Calculated properties

Crystal & Case & Theory & Remark & Result \\
\hline
cleavage of the Si–O bond by aqueous HF₂⁻ in the Si(OSiH₃)F₂-OSiH₃ cluster model of SiO₂ & 2 further explicit waters, etchant at 1 mol/L, associative path & ωB97M-V/SMD//B3LYP-D4 & this method missed its lab check; in ωB97M-V/SMD it lies below a neighboring minimum, so is no barrier from that side & ΔG(TS3, H transfer) vs. separated reactants at 25 °C 14.1 kJ/mol \\
cleavage of the Ta–O bond by aqueous HF₂⁻ in the TaO(OH)₂-OTaO(OH)₂ cluster model of Ta₂O₅ & no further explicit waters, etchant at 1 mol/L, a path on which the metal first binds the new group & LC-ωPBE-D3(BJ)/SMD//B3LYP-D4 & this method missed its lab check; no saddle was found, so a constrained structure stands in for it; includes the metal's uptake of water; the metal may hold too few waters; with so few waters the separated reactants lie too high, so the etchant seems too reactive; forms with a further bridge, which can be much lower, were left out & ΔG‡ for Ta-O bond cleavage via TS3 measured from the separated reactants at 25 °C -57.7 kJ/mol \\
the aqueous cleavage of the Si-H bond of SiH(SiH3)(OH)-H (a cluster model of silicon) by OH⁻ & 3 further explicit waters, etchant at 1 mol/L, associative path & LC-ωPBE-D3(BJ)/SMD//B3LYP-D4 & this method missed its lab check; in ωB97M-V/SMD it lies below a neighboring minimum, so is no barrier from that side & ΔG(TS3, H transfer) vs. separated reactants at 25 °C 18.1 kJ/mol \\
the aqueous cleavage of the Si-O bond of SiF3-OZr(OH)3 (a cluster model of a silicate of Zr) by H3PO4 & 3 further explicit waters, etchant at 1 mol/L, associative path & LC-ωPBE-D3(BJ)/SMD//B3LYP-D4 & this method missed its lab check; no saddle was found, so a constrained structure stands in for it; includes the metal's uptake of water; the metal may hold too few waters; forms with a further bridge, which can be much lower, were left out & ΔG‡ for Si-O bond cleavage via TS3 measured from the separated reactants at 25 °C 4.9 kJ/mol \\
Si-O acid hydrolysis of Si(NH₂)(OH)₂-OSiH₃ (SiON cluster model) by H₃O⁺(aq) & 3 further explicit waters, etchant at 1 mol/L, associative path & r2SCAN-D4/SMD//B3LYP-D4 & this method missed its lab check & ΔG(TS3, H transfer) vs. separated reactants at 25 °C 2.0 kJ/mol \\
wet-etch reaction in which aqueous HF₂⁻ breaks the Si-Si bond of silicon modeled as a Si(SiH₃)(OH)₂-SiH₃ cluster & 2 further explicit waters, etchant at 1 mol/L, associative path & ωB97M-V/SMD//B3LYP-D4 & this method missed its lab check; in ωB97M-V/SMD it lies below a neighboring minimum, so is no barrier from that side & ΔG(separated reactants → TS3) at 25 °C with 3 H transfers in TS3 30.2 kJ/mol \\
HF-induced splitting of Ga(OH)₂(H₂O)-PH₂ (GaP model cluster) at its Ga–P bond under aqueous conditions & no further explicit waters, etchant at 1 mol/L, a path on which the metal first binds the new group & LC-ωPBE-D3(BJ)/SMD//B3LYP-D4 & this method missed its lab check; in ωB97M-V/SMD it lies below a neighboring minimum, so is no barrier from that side; includes the metal's uptake of water; the metal may hold too few waters & ΔG‡ for Ga-P bond cleavage via TS3 measured from the separated reactants at 25 °C -31.6 kJ/mol \\
aqueous SiH₂(GeH₃)-GeH₃ + F⁻ reaction (Si–Ge cleavage, SiGe cluster model) & 2 further explicit waters, etchant at 1 mol/L, associative path & LC-ωPBE-D3(BJ)/SMD//B3LYP-D4 & this method missed its lab check; no saddle was found, so a constrained structure stands in for it; a structure keeps a stray imaginary mode & free-energy change at 25 °C on going from the isolated reactants to the third transition state (formation of the Si-O bond) 80.8 kJ/mol \\
oxidation of the In–As bond in In(OH)₂(H₂O)-AsH₂ (a cluster model of InAs) by aqueous H₂O₂ in the presence of H₃O⁺ & 3 further explicit waters, etchant at 1 mol/L, its parts already together, multistep oxidation & ωB97M-V/C-PCM//B3LYP-D4 & this method missed its lab check; the vibrations don't confirm a saddle; includes the metal's uptake of water; the metal may hold too few waters & ΔG‡ for In-As bond cleavage via TS3 measured from the separated reactants at 25 °C -314.5 kJ/mol \\
aqueous oxidation of the Si-C bond in SiF₃-CH₂SiH₃, a cluster model of SiC or SiCO, by the HO₂⁻ anion & 3 further explicit waters, etchant at 1 mol/L, multistep oxidation & ωB97M-V/C-PCM//B3LYP-D4 & this method missed its lab check; probably too high, as this functional overestimates saddles with a long O-O bond & Gibbs energy of the third transition state relative to the separated reactants (C-O forms, Si-C breaks, O-O breaks and H transfer, 25 °C) 74.5 kJ/mol \\
the aqueous cleavage of the Ga-Sb bond of GaCl2(H2O)-SbH2 (a cluster model of GaSb) by HCl & 3 further explicit waters, etchant at 1 mol/L, its parts already together, a path on which the metal first binds the new group & ωB97M-V/C-PCM//B3LYP-D4 & this method missed its lab check; the vibrations don't confirm a saddle; includes the metal's uptake of water; the metal may hold too few waters & ΔG‡ for Ga-Sb bond cleavage via TS3 measured from the separated reactants at 25 °C 24.6 kJ/mol \\
F⁻-mediated aqueous cleavage, with NH₄⁺, of the Si-Si bond of SiHF-Si on a cage edge, in a ten-atom silicon cluster model capped with H mimicking a (100) face & 3 further explicit waters, etchant at 1 mol/L, its parts already together, associative path & r2SCAN-D4/SMD//B3LYP-D4 & this method missed its lab check; in ωB97M-V/SMD it lies below a neighboring minimum, so is no barrier from that side & free-energy change at 25 °C on going from the isolated reactants to the third transition state (formation of the Si-O bond) 59.6 kJ/mol \\